{"compound": "BeAl2SiN4", "space_group": "Pc", "method": "a search for surface states (r²SCAN)", "calculated semilocal surface band gap [eV]": 3.50}
{"compound": "ZrCo2Si2", "space_group": "I4/mmm", "system": "(104) surface, no spin", "method": "PBEsol", "surface energy [J/m2]": 2.38}
{"compound": "monoclinic Ba7 In1 O48 Ta16", "space_group": "No. 8", "method": "B3LYP", "calculated band gap [eV]": 1.78}
{"compound": "trigonal Ga2 O7 Rb2 Sb2", "space_group": "No. 164", "method": "r²SCAN", "shear modulus [GPa]": 22, "Young's modulus [GPa]": 56}
{"compound": "monoclinic As7 Ge8 Te20 V1", "space_group": "No. 8", "method": "HSE06", "calculated band gap [eV]": 0.00}
{"compound": "Y2W2O7", "space_group": "C2/m", "method": "r²SCAN+U", "formation energy [eV/atom]": -2.94}
{"compound": "triclinic Cr1 La36 O72 W5", "space_group": "No. 2", "method": "r²SCAN", "formation energy [eV/atom]": -3.46}
{"compound": "(1 1 3)-oriented tetragonal Cu1 Hf1 Si2 surface", "space_group": "No. 129", "method": "r²SCAN", "work function [eV]": 4.13}